First-principles data

[rev-vdW-DF2] ZrSnMoSe6 (space group P-31c): heat of formation = -0.63 eV atom⁻¹
[vdW-DF2] La4AlSbSeS (space group P-1) (remark: doubtful: it includes the strain energy of another functional's geometry): heat of formation = -1.41 eV atom⁻¹
[SevenNet-0 (machine-learned potential)] KReCl4F2 (space group I4/mmm): heat of formation = -1.49 eV atom⁻¹
[PET-OMat-S (machine-learned potential)] Zr5Te4 (space group I4/m): heat of formation = -0.86 eV atom⁻¹
[DFT (r2SCAN)] ZnCdTaN3 (space group C2/m): heat of formation = -0.38 eV atom⁻¹
[DFT (PBEsol)] Mo4BSi (space group P4/mcc): heat of formation = -0.34 eV atom⁻¹
[rev-vdW-DF2] Ta2Te8ICl (space group P1): heat of formation = -0.36 eV atom⁻¹
[DFT (PBEsol)] FeBi2 (space group I4/mcm): heat of formation = 0.28 eV atom⁻¹